Calculated properties

Within RPBE//rev-vdW-DF2, NH/Co(0001) (0.85 nm² cell) (remark: not checked against measurements) is found to have a mean formation energy per adsorbate (1.2 per nm², against NH3(g) and H2(g)) of 0.23 eV, a mean formation energy per adsorbate (4.7 per nm², against NH3(g) and H2(g)) of 0.29 eV, a mean formation energy per adsorbate (7.1 per nm², against NH3(g) and H2(g)) of 0.34 eV, a mean formation energy per adsorbate (9.4 per nm², against NH3(g) and H2(g)) of 0.39 eV, a mean formation energy per adsorbate (11.8 per nm², against NH3(g) and H2(g)) of 0.66 eV and a mean formation energy per adsorbate (14.1 per nm², against NH3(g) and H2(g)) of 0.85 eV.
Within r2SCAN, Zr-doped polar orthorhombic HfO₂ (Pca2₁) with Zr on 25% of cation sites (stress-free, one quasi-random Hf24Zr8O64 cell, uniform polarization reversal with oxygen crossing the cation planes, through Pbcm) (remark: not checked against measurements) is found to have a switching barrier of 171.7 meV per formula unit, an energy of the reversed state relative to the start, with the dopants left in place of 0.0 meV per formula unit and a spontaneous polarization (half the charge switched along c) of 68.9 μC/cm².